Calculated properties

When the etch step *PtCl3 + *Cl → PtCl4(g) (the Pt is an adatom, and takes Cl from the terrace) on Pt(111) + 3.7 Cl nm⁻² (terrace) (surface area of 1.07 nm² per cell) is calculated with r2SCAN+rVV10 (remark: its electronic state is in doubt), the platinum-chlorine distance in the transition-state geometry, for the bond that forms is 2.66 Å, the length of the shortest of 3 scissile Pt-Cl bonds in the transition-state geometry is 2.73 Å, the length of the longest of 3 scissile Pt-Cl bonds in the transition-state geometry is 4.48 Å and the lower bound on the imaginary frequency of the first-order saddle point is 101 cm-1.